Computed values

[GGA-PBEsol] a 4-atom Cu cluster on θ-TaN(0001), with a full layer of NH in the places of the next N (remark: an idealized termination; the same calculation in r2SCAN+rVV10 missed its lab check; reactions weren't searched for, so a lower one may exist): energy of a form that breaks surface bonds, relative to the lowest intact form = -0.68 eV
[r²SCAN+rVV10] cluster of 5 aluminum atoms on hydroxylated monoclinic HfO2(-111) with terminal and bridging OH densities of 2.3 and 2.3 per nm² (remark: this method missed its lab check; reactions weren't searched for, so a lower one may exist): energy of a form that breaks surface bonds, relative to the lowest intact form = 0.05 eV
[r²SCAN+rVV10] Ti_5 adsorbed on pristine rutile TiO2(110) (remark: depends on the slab's thickness; this method missed its lab check; reactions weren't searched for, so a lower one may exist): energy of a form that breaks surface bonds, relative to the lowest intact form = -1.68 eV
[r²SCAN+rVV10] supported Ta_6 cluster on bare β-phase Si3N4(0001) (remark: the surface is metastable, as it has a lower form; this method missed its lab check; reactions weren't searched for, so a lower one may exist): energy of a form that breaks surface bonds, relative to the lowest intact form = -1.92 eV